{"compound": "Ti4TaCo3 intermetallic", "space_group": "P4/mmm", "system": "ε_[110] = -0.8%, uniaxial", "method": "EAM (force field)", "V/N [Å³ per atom]": 15}
{"compound": "cesium actinium oxide (CsAcO2)", "space_group": "P63/mmc", "method": "r²SCAN", "V/N [Å³ per atom]": 23}
{"compound": "yttrium tantalum arsenide (YTaAs)", "space_group": "I4/mmm", "system": "+0.75% (001) biaxial strain", "method": "HSEsol", "V/N [Å³ per atom]": 20}
{"compound": "Ca2AgCuP2", "space_group": "P-6m2", "method": "HSE06", "V/N [Å³ per atom]": 20}
{"compound": "CoAl4 intermetallic", "space_group": "I4/mmm", "method": "r²SCAN", "V/N [Å³ per atom]": 14}
{"compound": "Nb5Ga intermetallic", "space_group": "P2/m", "system": "ε_[100] = -1.5%, uniaxial", "method": "r²SCAN", "V/N [Å³ per atom]": 17}
{"compound": "CaAg2Se4", "space_group": "I41/a", "method": "PBEsol", "V/N [Å³ per atom]": 24}
{"compound": "Cs6Fr2SeTe3", "space_group": "Fmm2", "method": "r²SCAN", "V/N [Å³ per atom]": 58}
{"compound": "RbKAuAs", "space_group": "Ama2", "method": "SCAN+rVV10", "V/N [Å³ per atom]": 30}
{"compound": "CuSScTe", "space_group": "C2/m", "method": "PBEsol", "V/N [Å³ per atom]": 21}
{"compound": "M-fergusonite lutetium niobate", "system": "+2% (001) biaxial strain", "method": "PBEsol", "V/N [Å³ per atom]": 12}
{"compound": "hafnium selenide (HfSe)", "space_group": "F-43m", "method": "LDA", "V/N [Å³ per atom]": 25}